With BSE on r²SCAN, we obtain for chalcopyrite ZnGeP2 a P K-edge XLD of 0.05 Mb and an E_CBM − E_peak for the first P K-edge XANES peak (BSE) of 0.2 eV.

With BSE on r²SCAN, we obtain for monoclinic Mg2Si2As3P (C2) a P K-edge XLD of 0.32 Mb and an E_CBM − E_peak for the first P K-edge XANES peak (BSE) of -0.2 eV.